According to HSE06, Mg<sub>Ga</sub>–Zn<sub>Ga</sub> in gallium nitride (in its lowest form at each charge) (remark: its two charges lie on unlike sites or axes; not checked against measurements) has a thermodynamic transition level ε(0/-1) relative to the valence band maximum at a hydrostatic volumetric strain of -1.5% of 0.274 eV, a thermodynamic transition level ε(0/-1) relative to the valence band maximum at a hydrostatic volumetric strain of +1.5% of 0.266 eV, a CTL (0/-1) referenced to the valence band edge, -2% in-plane biaxial strain on (001) of 0.184 eV, a CTL (0/-1) referenced to the valence band edge, +2% in-plane biaxial strain on (001) of 0.255 eV, a defect level E(0/-1) − E<sub>v</sub> in the most stable orientation, uniaxially stressed along [100] to -1% strain of 0.199 eV and a defect level E(0/-1) − E<sub>v</sub> in the most stable orientation, uniaxially stressed along [100] to +1% strain of 0.250 eV.
At the r2SCAN molecular dynamics level, one impact of a neutral 25 eV H atom on p(2×2)-reconstructed clean Si(100) with buckled dimers (incident along the normal, on a line that passes 1.79 Å from Si at the top and 0.84 Å from Si 1.4 Å below the top, slab at 0 K) (remark: not checked against measurements; the pseudopotentials make the closest collision's repulsion too low; a longer run might end differently; one trajectory, not a mean) shows a number of unrestored bonds in the slab between the remaining atoms, after relaxing of 0.00.
At the DLPNO-CCSD(T)/CBS//B3LYP-D4 plus ωB97M-V/SMD solvation level, Si(OH)F<sub>2</sub>-CH<sub>2</sub>SiH<sub>3</sub> Si-C bond oxidation by aqueous H<sub>2</sub>O<sub>2</sub>, cluster model of SiC or SiCO (3 further explicit waters, etchant at 1 mol/L, multistep oxidation) (remark: this method missed its lab check) shows an effective activation Gibbs energy at 25 °C (maximum rise above the lowest preceding minimum, reactants included) of 132.9 kJ mol⁻¹ and a log10 of the per-bond transition state theory rate in s⁻¹ at 25 °C in 1 M etchant of -10.5.
According to PBEsol, a random distribution of Mg on the Cu sublattice of cubic copper (Fm-3m, cubic) (5.8 per 100 lattice sites) has an atomic RMSD from ideal lattice sites of 0.06 Å and a largest principal strain against the perfect crystal at equal volume, in any cell, uncertain by up to 2 points of 0.5 %.
At the LAK on r2SCAN geometries level, a Zn atom (bonded to 3 O; to 4 O without the defect; 2.48 Å from the defect) at an O vacancy (charge 0; the missing O was bonded to 3 In and 1 Zn; nearest metals In at 2.0 Å, In at 2.1 Å, Zn at 2.5 Å, In at 2.7 Å and Zn at 2.9 Å) in amorphous In-Ga-Zn-O (In:Ga:Zn = 3:1:1) (remark: such values missed their lab check; a learned potential made the glass; it may ionize in a larger cell) shows a C_Q(⁶⁷Zn) of 43.3 MHz.
According to PBEsol (partly with r2SCAN force constants) + T-matrix and Boltzmann transport, C<sub>Al</sub> in corundum (alumina) (charge -1, no free-carrier scattering, 1e20 defects/cm³, averaged over directions) (remark: the same calculation in r2SCAN missed its lab check on dopants that give free carriers) has a phonon thermal conductivity at room temperature with the defect's mass mismatch but unchanged force constants of 35.7 W/(m·K).
According to r²SCAN, H interstitial close to the Ge(001)/GeO<sub>2</sub> interface (7.7 Å into the Ge from interface 2, bonded to 2 Ge at charge +1, bonded to 1 Ge at charge -1) (remark: one site in one model; shallow levels aren't counted; its depth differs with its charge) has a thermodynamically stable charge state with the Fermi level at the Ge valence band maximum of 1 e and an equilibrium charge state at E<sub>F</sub> = E<sub>C</sub> in Ge of -1 e.
According to BEEF-vdW on rescaled rev-vdW-DF2 geometries, a layer of atomic H on the ferromagnetic Ni(111) surface (14.7 H atoms/nm²) (remark: the same calculation in rev-vdW-DF2 missed its lab check on pure metals) has a mean E<sub>ads</sub>(H) per atom, ref. ½ H<sub>2</sub>(g), exothermic < 0 of -0.33 eV.
According to r²SCAN, polar Pca2₁ ZrO<sub>2</sub> with cation-site fractions of 3.12% Ga and 3.12% V (stress-free, one quasi-random Zr30GaVO64 cell, uniform polarization reversal with oxygen crossing the cation planes, through Pbcm) (remark: the same calculation in r2SCAN+rVV10 missed its lab check; real films switch at far lower fields) has an intrinsic coercive field from the maximum slope of the switching path, forward of 12.7 MV/cm and an E<sub>c</sub> (intrinsic, max. path slope, backward) of 13.3 MV/cm.
According to HSE06 on r2SCAN geometries, a Zn atom (bonded to 4 O at 1.96 to 2.02 Å) in amorphous In-Ga-Zn-O (In:Ga:Zn = 2:3:1) (defect-free, quenched sample 3) (remark: such values missed their lab check; a learned potential made the glass) has a C_Q(⁶⁷Zn) of 19.9 MHz.
According to DD-PBE0 on HSE06 geometries, W on Hf's site next to a vacancy of O in monoclinic HfO2 (P21/c) (charge -1, spin 3/2, on the O site with 3 Hf at a mean 2.08 Å, about C1 symmetry, nucleus: Hf with 6 O at 2.04 to 2.25 Å, 2.95 Å from the atom with the most spin) (remark: hardly checked against measurements for such a metal; the isotropic part lacks core polarization) has an isotropic hyperfine coupling constant of ¹⁷⁷Hf of -15.1 MHz and a ¹⁷⁷Hf anisotropic hyperfine parameter b (A∥ = a + 2b) of 0.55 MHz.
According to PBEsol on HSE06 geometries, Y<sub>La</sub>–Zr<sub>La</sub> in A-type lanthanum oxide (charge 0, spin 1/2, about Cs symmetry) (remark: this charge is never the stable one) has a total spin population on the La atoms of 0.41 electrons, a total spin population on the O atoms of 0.43 electrons, a total spin population on the Y atoms of 0.01 electrons and a total spin population on the Zr atoms of 0.15 electrons.
According to r2SCAN+rVV10//rev-vdW-DF2, the reaction Ir(EtCp)(cod)* → Ir(cod)* + (EtCp)* on Ir(111) precovered with 5.6 CO per nm² (1.61 nm² cell, cod: 1,5-cyclooctadiene) (remark: the same calculation in rev-vdW-DF2 missed its lab check on clean surfaces' barriers; the barrier may be too high, as the path starts above the reactants' lowest state; any barrier to entering the layer is left out; DFT didn't follow the whole path) has an E<sub>a</sub>,app (from the gas-phase reactant) of -0.52 eV.
At the r²SCAN level, Ge dopant on the In sublattice at the P-core Lomer dislocation (pure edge) in cubic indium phosphide (F-43m, cubic) (Burgers vector 1/2⟨110⟩, line along ⟨110⟩, glide plane (001), core structure: 5/7 ring, one defect per 16.7 Å of line) (remark: this method missed its lab check in Si; includes the potential of a charged line, which depends on the cell; the crystal between the cell's cores is strongly sheared) shows a binding energy to the dislocation (positive = attractive) at a Fermi level 0.37 eV above the VBM of 0.60 eV and a binding energy to the dislocation (positive = attractive) at a Fermi level 0.61 eV above the VBM of 0.60 eV.
At the r2SCAN+rVV10 level, the reaction Si-C + H2 → Si-H + H-C of one molecule with one Si-C bond in hydrogenated amorphous silicon carbonitride (SiCN:H) with 21% H (modelled as Si46N32C26H28) (at one 1.96 Å bond picked as typical, with the attacked Si bonded to 3 N and 1 C, and the leaving C to 4 Si at angles of 111°, 122° and 127° to the bond) (remark: this method missed its lab check on reaction energies; the glass is a bond-switching model; this glass's gap and easiest reactions may be those of defects) shows an energy of reaction from the separated gas molecule and glass, negative when energetically favored of 1.03 eV.
According to transition-state theory on rev-vdW-DF2//r2SCAN+rVV10, the etch step (*Si)2(*SiH)Ge(OH) + H2O(g) + H2O(g) → (*Si)2Ge(OH)2 + *SiH2 + H2O(g) (H2O breaking the Ge-Si dimer bond, with a second H2O as the proton's relay) on (2×1)-reconstructed Si<sub>0.5</sub>Ge<sub>0.5</sub>(100) surface with each dimer atom terminated by one hydrogen atom (at the Ge that starts bonded to O at 1.81, Si at 2.40, Si at 2.41 and Si at 2.46 Å, whose 2.46 Å bond breaks, 1.22 nm² cell) (remark: r2SCAN+rVV10 missed its lab check on barriers; a lower path may exist; one random arrangement of the alloy; the saddle may be that of another motion) has a base-10 logarithm of the first-order rate constant in s⁻¹ for reaction of the adsorbed reactant at 25 °C of -11.6, a base-10 logarithm of the first-order rate constant in s⁻¹ for reaction of the adsorbed reactant at 250 °C of -1.4 and a base-10 logarithm of the first-order rate constant in s⁻¹ for reaction of the adsorbed reactant at 600 °C of 3.9.
According to r²SCAN, N<sub>P</sub>–O<sub>P</sub> in gallium phosphide (charge -1, C1 symmetry, local vibrational mode: the 3rd highest of 5) (remark: the cell may be too small) has a KE(defect N)/KE(mode) of 0.91, a kinetic energy fraction of the mode localized on a Ga neighbor at 2.05 Å from the defect N of 0.02 and an angular deviation from ⟨110⟩ of the motion of the nitrogen atom in the defect of 11 °.
At the r²SCAN level, an O atom (bonded to 1 In and 3 Zn at 1.94 to 2.15 Å) in a-InZnO (In:Zn = 1:3) (defect-free, quenched sample 6) (remark: such values missed their lab check; a learned potential made the glass) shows a nuclear quadrupole coupling constant C_Q of ¹⁷O of -2.15 MHz and an asymmetry parameter η of the electric field gradient tensor of 0.80.
According to PBE0-D3(BJ)/SMD//B3LYP-D4, the wet-etch step in which HF in water breaks the SiH<sub>2</sub>-Si bond on a Si(100)-like edge of the H-capped Si10 cage (3 further explicit waters, etchant at 1 mol/L, associative path) (remark: this method missed its lab check; in ωB97M-V/SMD it lies below a neighboring minimum, so is no barrier from that side) has a Gibbs free energy of the first transition state (Si-F bond formation and 2 H transfers) relative to the separated reactants at 25 °C of 72.2 kJ mol⁻¹ and a TS3 free energy referenced to the free reactants (H transfer, 25 °C) of 94.0 kJ mol⁻¹.
According to r2SCAN+rVV10, the short-circuited TiN(111)/wz-Al<sub>0.67</sub>Sc<sub>0.33</sub>N(0001)/TiN(111) heterostructure with each electrode terminated by its Ti plane (8 cation planes thick, ordered alloy with zigzag chains of the rarer cation, rock-salt TiN strained to fit the film, abrupt single-domain model, with Ru in place of the metal of the electrode's first plane at its top interface, polarized toward the top interface) (remark: not checked against measurements; the electrode is strained by up to 5.6%) has a film-center-to-bulk ratio of out-of-plane polarization of 105 %.
At the HSE06 on r2SCAN geometries level, an O atom (bonded to 4 In at 2.12 to 2.31 Å) in amorphous In-Ga-Zn-O (In:Ga:Zn = 3:2:1) (defect-free, quenched sample 7) (remark: such values missed their lab check; a learned potential made the glass) shows a nuclear quadrupole coupling constant C_Q of ¹⁷O of -2.01 MHz.
According to r2SCAN on HSE06 geometries, Ga<sub>As</sub>–Si<sub>As</sub> in gallium arsenide (charge 0, spin 1/2, about C1 symmetry, nucleus: Ga with 1 Ga at 2.39 Å and 3 As at 2.43 to 2.49 Å, 2.39 Å from the atom with the most spin) (remark: sensitive to the k-mesh) has a Voronoi atomic spin population ρ of -0.002 electrons.
According to r2SCAN ΔSCF on r2SCAN+rVV10 geometries, a C atom (in a molecule with no bond to the surface; bonded to 3 H and Hf; one of 2 alike) of intact adsorbed HfCp2Me2 on α-cristobalite SiO<sub>2</sub>(101) with 4.9 Q³ silanols/nm² (coverage 0.61 per nm²) (remark: not checked against measurements) has a core-level C 1s binding-energy shift (relative to C bonded to 3 H and Hf in gaseous HfCp2Me2) of -0.26 eV, an initial-state part of the C 1s shift (relative to C bonded to 3 H and Hf in gaseous HfCp2Me2) of 0.24 eV and a final-state (screening) part of the C 1s shift (relative to C bonded to 3 H and Hf in gaseous HfCp2Me2) of -0.50 eV.
According to r²SCAN, H diffusion along the coherent interface of Rh(111) with Ru(0001) (matched at 1:1 surface cells, rotated by 0°, Ru strained by -0.6% and -0.6%) (remark: this method missed its lab check; an idealized interface) has an energy of substitutional H relative to the lowest-energy H configuration there of 1.34 eV and a relative energy of interstitial H, referenced to the most stable H state there of 0.00 eV.
At the LDA level, a bilayer of α-In2Se3-type Al2Te3 (fourfold side down) sliding from AbBcA BaAcB to AbBcA CbBaC stacking (sites lettered from the bottom, anions in capitals) (remark: not checked against measurements; rough, as the gap is nearly or fully closed) shows a shift in the vacuum electrostatic potential step, Δ(V<sub>above</sub> − V<sub>below</sub>) of 31.7 mV, a switchable vertical polarization in 2D (half the absolute difference in areal dipole density between the two states) of 0.140 pC/m and a peak interlayer shear stress (out of AbBcA BaAcB stacking) of 315 MPa.
At the RPBE-D3//r2SCAN+rVV10 level, EtOH adsorbed on bare anatase TiO2(001) (coverage 0.78 per nm², intact) (remark: the real surface's reconstruction is left out; the surface is metastable, as it has a lower form; at best metastable, as a reacted form is lower in r2SCAN+rVV10; a bond of the surface opens) shows an adsorption energy (negative if bound) of -1.04 eV.
At the PBEsol level, the Cu adatom on the (100) surface of cubic titanium nitride (Fm-3m, cubic) (unreconstructed, with the step along [010], on the vicinal (501) surface with terraces 10.5 Å wide, one Cu per 8.4 Å of step, with Cu in the terrace's middle, bonded to 2 Ti of the terrace) (remark: converged only to about 0.04 eV) shows a change in work function (Φ − Φ<sub>clean</sub>) of 0.59 eV.
At the binary-encounter-Bethe (BEB) theory on Hartree-Fock orbitals with an ωB97M-V threshold level, gaseous SiMe3(SH) (name: trimethyl(sulfanyl)silane) (remark: this method missed its lab check) shows a total electron-impact ionization cross section at the peak of 15.8 Å².
According to r2SCAN ΔSCF on r2SCAN+rVV10 geometries, an Al atom (bonded to O and 2 C, and to 2 Ni of the surface) of intact adsorbed AlMe2(OiPr) on bare Pnma-NiSi(010) (shortest cell edge along b) (coverage 0.44 per nm²) (remark: its lab check passed, but had no case like this; the thin slab distorts; the surface is metastable, as it has a lower form; its calibration, in a metal, may not carry over; at best metastable, as a reacted form is lower) has an Al 2p3/2 core-level binding energy relative to E<sub>F</sub> (calibrated against one experimental peak) of 73.13 eV.
According to DD-PBE0 + transition-state theory with r2SCAN prefactors, H_i defect in amorphous In-Ga-Zn oxide, cation ratio In:Ga:Zn = 1:4:1 (mean over sites) (remark: a learned potential made the glass; not checked against measurements; in r2SCAN it would probably ionise first at some sites) has a log10(rate/s⁻¹) at T = 100 °C, metal-bound H hopping to another metal by the lowest-barrier path, charge -1 of 0.6.
According to transition-state theory with Eckart tunneling on ωB97M-V//ωB97X-D3(BJ), the gas-phase reaction Hf(N(CH3)2)3Cp + SiH(NH2)3 → HfH(N(CH3)2)3 + Si(NH2)3(cyclo[CHCHCHCHCH]) (second reactant: a molecular model of a hydride on nitride; surface modeled: silicon nitride) (remark: not checked against measurements; another of the model's groups binds in the highest saddle, which may lie too low) has a log₁₀ reaction probability per collision (100 °C, high-pressure limit) of -25.9, a log₁₀ reaction probability per collision (200 °C, high-pressure limit) of -22.1, a log₁₀ reaction probability per collision (300 °C, high-pressure limit) of -19.6 and a log₁₀ reaction probability per collision (400 °C, high-pressure limit) of -17.8.
At the r²SCAN level, an O atom (bonded to 1 In and 2 Ga; 3.00 Å from the defect) at interstitial H (charge +1; as a hydroxyl; nearest metals Ga at 2.4 Å, Zn at 2.5 Å, Ga at 3.2 Å, Ga at 3.3 Å and In at 3.4 Å) in amorphous InGaZnO4 (cooled at 270 K/ps) (remark: such values missed their lab check; a learned potential made the glass) shows a nuclear quadrupole coupling constant C_Q of ¹⁷O of 5.59 MHz and an asymmetry parameter η of the electric field gradient tensor of 0.40.